According to B2GP-PLYP-D3(BJ)//ωB97X-D3(BJ), the gas-phase dissociation InF3(py) → InF3 + pyridine (py: pyridine) (remark: not checked against measurements) has a ΔE_diss(0 K) of 1.68 eV.

At the B2GP-PLYP-D3(BJ)//ωB97X-D3(BJ) level, PO2(OH) → PO2 + OH (gas phase) (remark: not checked against measurements) shows a ΔE_diss(0 K) of 4.44 eV.

At the PBE0-D3(BJ)//ωB97X-D3(BJ) level, the gas-phase dissociation C2F5CN → CF2CF2CN + F (parent molecule: pentafluoropropionitrile) (remark: not checked against measurements) shows a ΔE_diss(0 K) of 5.14 eV.

According to PBE0-D3(BJ)//ωB97X-D3(BJ), the dissociation of CH2FBr into CHFBr and H in the gas phase (remark: not checked against measurements) has a ΔE_diss(0 K) of 4.04 eV.

At the PBE0-D3(BJ)//ωB97X-D3(BJ) level, the gas-phase dissociation GaEt2 → GaEt + C2H5 (remark: not checked against measurements) shows a ΔE_diss(0 K) of 1.27 eV.

At the ωB97M-V//ωB97X-D3(BJ) level, the gas-phase dissociation CF3CH=CF2 → CF2CHCF2 + F (parent molecule: 1,1,3,3,3-pentafluoropropene) (remark: not checked against measurements) shows a ΔE_diss(0 K) of 5.03 eV.

At the ωB97M-V//ωB97X-D3(BJ) level, the gas-phase dissociation AlMe(OH)2 → Al(OH)2 + CH3 (remark: not checked against measurements) shows a ΔE_diss(0 K) of 3.70 eV.

According to B2GP-PLYP-D3(BJ)//ωB97X-D3(BJ), the gas-phase dissociation InCl2(StBu) → InCl2 + StBu (remark: not checked against measurements) has a ΔE_diss(0 K) of 2.94 eV.

According to CCSD(T)//ωB97X-D3(BJ), the gas-phase dissociation AuMe(NH3) → Au(NH3) + CH3 (remark: not checked against measurements) has a ΔE_diss(0 K) of 3.38 eV.

According to PBE0-D3(BJ)//ωB97X-D3(BJ), the dissociation of InCl2(OH) into InCl(OH) and Cl in the gas phase (remark: not checked against measurements) has a ΔE_diss(0 K) of 3.63 eV.

According to PBE0-D3(BJ)//ωB97X-D3(BJ), Pt(C2H4)(CO)3 → Pt(C2H4)(CO)2 + CO (gas phase) (remark: not checked against measurements) has a ΔE_diss(0 K) of 0.28 eV.

At the CCSD(T)//ωB97X-D3(BJ) level, the gas-phase dissociation SiHMeCl → SiHMe + Cl (remark: not checked against measurements) shows a ΔE_diss(0 K) of 3.69 eV.

At the r2SCAN-D4//ωB97X-D3(BJ) level, the dissociation of GeI4 into GeI3 and I in the gas phase (remark: not checked against measurements) shows a ΔE_diss(0 K) of 2.17 eV.

At the B2GP-PLYP-D3(BJ)//ωB97X-D3(BJ) level, the gas-phase dissociation Hf(MeCp)(NMe2)2 → Hf(MeCp)(NMe2) + NMe2 (remark: not checked against measurements; a ground state's spin is unsure) shows a ΔE_diss(0 K) of 4.08 eV.

At the r2SCAN-D4//ωB97X-D3(BJ) level, the gas-phase dissociation LuMe → Lu + CH3 (remark: not checked against measurements; an atom's spin-orbit lowering may be too small) shows a ΔE_diss(0 K) of 2.92 eV.

According to B2GP-PLYP-D3(BJ)//ωB97X-D3(BJ), the gas-phase dissociation GaMe2(AsH3) → GaMe2 + AsH3 (remark: not checked against measurements) has a ΔE_diss(0 K) of 0.25 eV.